We ran r2SCAN+rVV10 on the band of the umbrella of CH3 bonded to Pt (2 modes per cell) at the reacting site after the step Pt(MeCp)Me3 → Pt(MeCp)Me2* + Me* on ruthenium(0001) carrying a quarter monolayer of oxygen in hcp hollows, (2×2) (1.0 nm² surface cell) (remark: not checked against measurements; the product may have lower forms) and found that its out-of-plane IR intensity per cell is 0.2 km/mol.

When a Hf atom (bonded to 4 Cl and H) of intact adsorbed HfCl4 on Ge(100)-(2×1):H with H–Ge–Ge–H dimers (adsorbate coverage of 0.78 per nm²) is calculated with r2SCAN on r2SCAN+rVV10 geometries, the atoms-in-molecules (AIM) charge on Hf in the ground state is 2.31 e.

When AlCl3 on Al/Cu-terminated θ-CuAl2(101) is calculated with rev-vdW-DF2 (remark: this method missed its lab check on binding energies), the adsorption free energy in the harmonic approximation at 200 °C and 10 Pa is -0.35 eV, the adsorption free energy in the harmonic approximation at 300 °C and 10 Pa is -0.11 eV and the adsorption free energy in the harmonic approximation at 400 °C and 10 Pa is 0.13 eV.

When the Cd–Mg complex (Cd_Ga–Mg_Ga) in wurtzite gallium nitride (charge 0, spin 1, about Cs symmetry, nucleus: Ga with 4 N at 1.93 to 1.96 Å, 5.2 Å from the atom with the most spin) is calculated with HSE06 (remark: the isotropic part lacks core polarization), the smallest-magnitude principal value of the ⁶⁹Ga hyperfine tensor is -40.5 MHz, the ⁶⁹Ga principal hyperfine coupling constant (second largest in magnitude) is -43.2 MHz and the gallium-69 hyperfine parameter along the principal axis of strongest coupling is -43.4 MHz.

We ran RPBE on rescaled r2SCAN geometries on interstitial I in PtAl2 in Fm-3m (I takes a site of Pt and pushes that atom out, under 1 bar each of HI and H2, if no compound forms) (remark: not checked against measurements; the lowest interstitial has a host atom off its site, which may take a high barrier to reach; in the undisturbed crystal it would dissolve less, bind to vacancies much more strongly and perhaps move faster) and found that its log10 of the iodine solubility (atoms per host atom) at 100 °C is -39.3, its log10 of the iodine solubility (atoms per host atom) at 400 °C is -23.8 and its log10 of the iodine solubility (atoms per host atom) at 800 °C is -16.6.

When the F–Sc complex (F_O–Sc_Hf) in HfO2 (hafnium oxide) in Pca21 (charge -1, spin 1/2, on the O site with 3 Hf at a mean 2.10 Å, about C1 symmetry, nucleus: O with 4 Hf at 2.11 to 2.25 Å, 2.25 Å from the atom with the most spin) is calculated with PBEsol on HSE06 geometries (remark: this charge is never the stable one; the electron may be partly the host's own), the ¹⁷O Fermi contact term is -8.71 MHz, the anisotropic ¹⁷O hyperfine coupling constant b (A∥ = a + 2b) is -5.99 MHz, the eQV_zz/h at the ¹⁷O nucleus is 1.04 MHz and the net spin within the atom's Voronoi cell is 0.083 electrons.

When N2H4* → NH2NH* + H* on Rh(211) already carrying 2.8 × 10¹⁴ CH2CHCH2/cm² (1.07 nm² cell) is calculated with optB88-vdW//rev-vdW-DF2 (remark: the same calculation in rev-vdW-DF2 missed its lab check on clean surfaces' barriers; the layer rearranges into a higher form than its reference, and a lower one may exist), the Ea,rev (from separately adsorbed products) is 0.91 eV.

We ran r2SCAN on the Al-H pair (Al on Mo's site and interstitial H) in Mo in Im-3m (108-site supercell, 2.83 Å apart, sharing 2 host neighbours, H beside 4 Mo) and found that its relaxation volume difference ΔΩ_rel (pair minus sum of isolated defects) is 0.0 Å^3, its greatest distance moved by a host atom is 0.08 Å, its QTAIM atomic charge q(Al) is 1.04 e, its closest Al-Mo contact is 2.75 Å, its displacement of Al from the ideal lattice site is 0.02 Å and its QTAIM atomic charge q(H) is -0.53 e.

When a Re-on-Ta substitution in orthorhombic tantalum(V) nitride (8f Wyckoff site, 6 N neighbours, mean distance 2.09 Å) is calculated with DD-RSH-CAM, the highest thermodynamically stable charge state is 2 e and the lowest stable charge state q is -1 e.

When a surface Ga atom (bonded to 5 O; 1.8 Å below the adsorbate-free surface's top heavy atom) beside reacted WF6 (split into F5W (on Ga and O) and F (on Ga)) on clean β-Ga2O3(010) surface (adsorbate coverage of 0.73 per nm²) is calculated with r2SCAN+rVV10 (remark: the surface is metastable, as it has a lower form; other products may be lower), the minimum bond distance r_min(Ga–O) is 1.86 Å and the longest Ga–O bond length is 2.00 Å.

When a free-standing 0.76 nm thick (111) film of CoSi (cobalt monosilicide) in P213 (12 atomic layers, inequivalent faces, top face Co-terminated and cut 0.71 Å above the next Si layer, ordered Cl overlayer of 3 atoms/nm² on the top face, T = 300 K, transport along [10-1]) is calculated with PBEsol on rescaled r2SCAN geometries (remark: not checked against measurements; functionals differ widely on its moments), the ballistic conductance normalised to width is 2.81 G₀/nm, the ballistic conductance normalised to cross-sectional area is 0.286 ×10¹⁵ S/m², the Sharvin conductance per unit area relative to the bulk value is 3.76, the σ/σ_bulk in the constant relaxation time approximation with τ = τ_bulk is 2.48, the majority-spin fraction of the ballistic conductance is 38 % and the fraction of the adsorbate-free film's ballistic conductance along the same lattice direction is 1.02.

When the reaction O-H* + Ni(dmap)2 → O-Ni(dmap)* + Hdmap (first ligand exchange; dmap = 1-dimethylamino-2-propoxo) on silanol-terminated SiO2(101) in the α-cristobalite structure, αOH = 4.9 OH/nm² (single silanols only) (1.63 nm² supercell) is calculated with r2SCAN+rVV10, the zero-point vibrational energy (ZPVE) correction to the barrier height, measured from the adsorbed state is -0.10 eV, the ZPE correction to the transition state energy, referenced to the separated reactants is -0.11 eV, the ΔZPE_ads before reaction is -0.01 eV and the zero-point energy correction to the reaction energy from the separated reactants to the separated products is 0.01 eV.

When the B–N complex (B_Si–N_O) in sinoite (disilicon dinitride oxide) (charge -1, spin 1/2, about C1 symmetry, nucleus: Si with 4 N at 1.69 to 1.75 Å, 1.69 Å from the atom with the most spin) is calculated with DD-PBE0 on HSE06 geometries, the net spin within the atom's Voronoi cell is 0.014 electrons.

We ran r2SCAN on an O atom (bonded to 2 Ga and 2 Zn; 2.47 Å from the defect) (the lower in shift of 2 such) at an O vacancy with one H 2.5 Å away (charge -1; as H on metal; the missing O was bonded to 2 Ga and 2 Zn; the metals nearest to the vacant site are Zn at 1.6 Å, Ga at 2.1 Å, Ga at 2.2 Å, Zn at 2.4 Å and Ga at 3.6 Å) in a-GaZnO (Ga:Zn = 2:1) (remark: not checked against measurements; a learned potential made the glass; metals trap two of the electrons; without the cell's charged background, about 0.2 eV higher per unit of positive charge; with the core hole its sign may differ) and found that its initial-state contribution to the O 1s binding energy shift from the average over O atoms in the defect-free film is -0.29 eV and its O 1s BE shift (initial state only, same atom, defective minus pristine) is -0.25 eV.

We ran PBEsol on r2SCAN geometries on migration of the Ni vacancy in Ni2Al3 in P-3m1 (native-atom diffusion, not impurity diffusion) (remark: not checked against measurements; the whole cell distorts, so it may depend on the cell's size; activation energies built on it missed their lab check) and found that its migration barrier within the (001) plane is 2.45 eV and its upper bound on the 3D migration barrier is 2.68 eV.

When a Zn atom (bonded to 5 O; 3.64 Å from the defect) at interstitial H (charge -1; as H on metal; nearest metals Zn at 1.6 Å, Zn at 1.7 Å, Zn at 2.7 Å, In at 2.9 Å and Zn at 3.2 Å) in a-InZnO (In:Zn = 1:3) is calculated with HSE06 on r2SCAN geometries (remark: such values missed their lab check; a learned potential made the glass; usually not the lowest form at this charge; includes a lasting rearrangement of the glass), the ⁶⁷Zn NQCC (C_Q) is 28.9 MHz.